First-principles data

compound	space group	system	method	remark	result
interstitial oxygen near the interface between amorphous HfO₂ and the underlying amorphous Al₂O₃	-	in amorphous Al₂O₃, 1.9 Å from interface 1, coordinated by 1 Al and 2 Hf in charge state +2 and by 2 Al and 1 Hf in charge state -2	TASK	one site in one model; shallow levels aren't counted; the defect moves or rebonds away from this site; its depth differs with its charge	equilibrium charge state for EF = E_VBM of a-HfO₂ 2 e; defect charge state with the Fermi level at the conduction band edge of amorphous HfO₂ -2 e
tetragonal rutile SnO₂	-	molybdenum incorporated on the tin sublattice, charge 0, spin 1, about C2h symmetry, nucleus: O with 1 Mo at 2.01 Å and 2 Sn at 2.09 Å, 2.01 Å from the atom with the most spin, mean of 2 alike	r2SCAN on HSE06 geometries	-	¹⁷O quadrupole coupling constant 4.01 MHz; integrated spin magnetization in the atom's Voronoi volume 0.017 electrons
HfZrO₄	Pc	gallium incorporated on the hafnium sublattice adjacent to nitrogen incorporated on the oxygen sublattice, polar orthorhombic phase, Hf and Zr in alternate (001) planes, charge +1, spin 1/2, on the O site with 2 Hf and 1 Zr at a mean 2.11 Å, about C1 symmetry, nucleus: Zr with 7 O at 2.04 to 2.31 Å, 3.08 Å from the atom with the most spin	r2SCAN on HSE06 geometries	-	CQ(⁹¹Zr) -41.9 MHz; integrated spin magnetization in the atom's Voronoi volume 0.011 electrons
GaN	P6₃mc	oxygen interstitial at an a-type edge dislocation threading along [0001], Burgers vector 1/3⟨11-20⟩, line along [0001], glide plane (1-100), core structure: 8 ring, one defect per 10.4 Å of line	r2SCAN meta-GGA	not checked against measurements	+2/+1 charge-state transition energy in the bulk crystal, away from the dislocation, referenced to the bulk valence band edge 0.99 eV; +1/0 charge-state transition energy in the bulk crystal, away from the dislocation, referenced to the bulk valence band edge 1.01 eV; 0/-2 charge-state transition energy in the bulk crystal, away from the dislocation, referenced to the bulk valence band edge 2.14 eV
amorphous In-Ga-Zn oxide (In:Ga:Zn = 1:1:2)	-	O atom (bonded to 1 In and 2 Zn; 2.82 Å from the defect) at an O vacancy with one H 3.1 Å away (charge -1; as H on metal; the missing O was bonded to 1 In, 1 Ga and 2 Zn; the metals nearest to the vacant site are In at 1.7 Å, In at 2.1 Å, Zn at 2.2 Å, Ga at 2.7 Å and Zn at 3.2 Å)	r2SCAN meta-GGA	not checked against measurements; a learned potential made the glass; metals trap two of the electrons, and in HSE06 such forms are almost never as stable as charge +1; includes a lasting rearrangement of the glass; without the cell's charged background, about 0.2 eV higher per unit of positive charge; with the core hole its sign may differ	initial-state contribution to the O 1s binding energy shift from the average over O atoms in the defect-free film -0.01 eV; O 1s binding energy shift in the initial-state approximation, relative to the same atom without the defect 0.11 eV
gallium zinc oxide (amorphous, 2 Ga per 1 Zn)	-	Ga atom (bonded to 4 O; 3.53 Å from the defect) at an O vacancy holding one H (charge -1; as H on metal; the missing O was bonded to 3 Ga; nearest metals Ga at 1.5 Å, Ga at 2.0 Å, Zn at 2.7 Å, Ga at 2.8 Å and Zn at 3.4 Å)	LAK on r2SCAN geometries	such values missed their lab check; a learned potential made the glass; metals trap two of the electrons	nuclear quadrupole coupling constant C_Q of ⁷¹Ga 22.2 MHz
InSb:Si (F-43m, N_Si = 4.5×10²⁰ cm⁻³, 3.12% of Sb sites)	-	periodically repeated neutral impurity, at the pure host's r2SCAN+rVV10 lattice constants, SOC not included	r2SCAN meta-GGA	not checked against measurements	energy shift of the top of the valence band on doping, with the cores of the host atoms lined up 0.043 eV; remaining spectral weight at the top of the valence band 99 %; Si-projected weight of the valence-band edge 1.5 %; change in CBM energy due to doping, with the host atom cores as reference 0.045 eV; CBM spectral weight 100 %; proportion of the CBM wavefunction residing on Si 1.3 %
O vacancy with 2 H atoms added near the interface between amorphous Al₂O₃ and β-Ga₂O₃(2̄01)	-	β-Ga₂O₃, 3.3 Å from interface 1	HSE06 hybrid DFT	one site in one model; the passivant doesn't stay bonded at the defect	net spin magnetic moment in charge state +3 1 μ_B; largest atomic Hirshfeld spin population, on Ga, charge state +3 0.26 μ_B